First-principles data

At the r²SCAN level, FeGa₂Te₄ (P4̄2m) (remark: not the ground state) shows a lowest zone-centre optic mode frequency (negative when imaginary) of 56.53 cm-1.

At the r²SCAN level, AgIn₄AlSe₈ (P4̄2m) shows a lowest zone-centre optic mode frequency (negative when imaginary) of 33.99 cm-1.

According to HISS, Hf₅Co (P4/mmm) has a lowest zone-centre optic mode frequency (negative when imaginary) of 56.74 cm-1.

At the GGA-PBEsol level, NbGe2 (Fddd) shows a lowest zone-centre optic mode frequency (negative when imaginary) of 100.1 cm-1.

According to GGA-PBEsol, YScV2O8 (I-4) (+1.5% biaxial strain in the (001) plane) has a lowest zone-centre optic mode frequency (negative when imaginary) of 156.7 cm-1, a mean clamped-ion dielectric constant of 5.600, a direction-averaged n(0) of 2.366 and a birefringence (n_e − n_o) of -0.133.

At the r2SCAN+D3(BJ) level, Sb₂SSeTe (P2₁/m) (+1% isotropic strain within the (010) plane) shows a lowest zone-centre optic mode frequency (negative when imaginary) of 30.07 cm-1.

According to GGA-PBEsol, AlB₂N₃ (P3m1) (at a pressure of 10 GPa) has a lowest zone-centre optic mode frequency (negative when imaginary) of 232.2 cm-1, a κ_l,avg (300 K) of 168.5 W m-1 K-1, a lattice thermal conductivity perpendicular to the c axis at 300 K of 196.1 W m-1 K-1, a lattice thermal conductivity parallel to c (300 K) of 113.3 W m-1 K-1 and an orientation-averaged phonon thermal conductivity at 300 K for isotopically pure material of 184.2 W m-1 K-1.

At the r²SCAN level, Al₄NAs₃ (Amm2) shows a lowest zone-centre optic mode frequency (negative when imaginary) of 59.76 cm-1.